Computed values

formula	symmetry	system	method	remark	¹⁷⁷Hf HFC principal value A<sub>ii</sub> (lowest in magnitude) [MHz]	hafnium-177 hyperfine interaction tensor eigenvalue with the middle absolute value [MHz]	largest-magnitude principal value of the ¹⁷⁷Hf hyperfine tensor [MHz]
HfZrO<sub>4</sub>	Pc	pair made of a vacant O site and a C atom occupying an O lattice site (Va<sub>O</sub>–C<sub>O</sub>), polar orthorhombic phase, Hf and Zr in alternate (001) planes, charge -1, spin 1/2, on the O site with 1 Hf and 2 Zr at a mean 2.11 Å and the O site with 2 Hf and 2 Zr at a mean 2.19 Å, about C1 symmetry, nucleus: Hf with 5 O at 2.08 to 2.21 Å and 1 C at 2.12 Å, 3.93 Å from the atom with the most spin	HSE06	this charge is never the stable one; the isotropic part lacks core polarization	16.6	19.4	34.8
monoclinic HfO<sub>2</sub>	P2<sub>1</sub>/c	Mo atom occupying a Hf lattice site (Mo<sub>Hf</sub>), charge -1, spin 3/2, about C1 symmetry, nucleus: Hf with 7 O at 2.03 to 2.24 Å, 3.35 Å from the atom with the most spin	HSE06	hardly checked against measurements for such a metal; the isotropic part lacks core polarization	4.41	4.81	5.19